Simulation summary

According to ωB97X-D3(BJ), the transition state of the gas-phase protolysis TiCpCl2F + HF → TiCpClF2 + HCl (on the singlet potential energy surface) has a Ti-Cl distance (breaking bond) of 2.68 Å, a Ti-Cl Mayer bond order (breaking bond) of 0.52, a H-F distance (breaking bond) of 1.22 Å, a H-F Mayer bond order (breaking bond) of 0.35, a Ti-F distance (forming bond) of 2.00 Å and a Ti-F Mayer bond order (forming bond) of 0.55. According to ωB97X-D3(BJ), the insertion channel of the gas-phase SiF2 + Ti(CH3)Cl3 reaction leading to Ti(SiClF2)(CH3)Cl2 has a Ti-Cl distance (reacting bond in the first reactant) of 2.17 Å, a Ti-Cl Mayer bond order (reacting bond in the first reactant) of 1.15 and a Hirshfeld charge on the Ti in the first reactant of 0.45 e. At the ωB97X-D3(BJ) level, the gas-phase ligand exchange Ti(CH3)2Cp2 + AlCl3 → Ti(CH3)2CpCl + AlCpCl2 shows a Ti-Cl distance (new bond in the first product) of 2.23 Å, a Ti-Cl Mayer bond order (new bond in the first product) of 1.08, a Hirshfeld charge on the Ti in the first product of 0.40 e, a Al-C distance (new bond in the second product) of 2.19 Å, a Al-C Mayer bond order (new bond in the second product) of 2.18 and a Hirshfeld charge on the Al in the second product of 0.46 e.